First-principles data

rev-vdW-DF2 with spin-orbit coupling run on midpoint configuration between AbC AcB and AbC BaC in antiparallel-stacked bilayer ZrSe2, sites lettered from the bottom, anions in capitals, doped by two symmetric gates, carriers at 300 K, atoms held fixed (remark: not checked against measurements) finished: electronic free energy relative to AbC AcB stacking with 3×10¹³ holes per cm² = 12.97 meV per unit cell, electronic free energy relative to AbC AcB stacking with 1×10¹³ holes per cm² = 13.19 meV per unit cell, electronic free energy relative to AbC AcB stacking with 0.3×10¹³ holes per cm² = 13.18 meV per unit cell, electronic free energy relative to AbC AcB stacking with no carriers = 13.14 meV per unit cell, electronic free energy relative to AbC AcB stacking with 0.3×10¹³ electrons per cm² = 13.16 meV per unit cell, electronic free energy relative to AbC AcB stacking with 1×10¹³ electrons per cm² = 13.12 meV per unit cell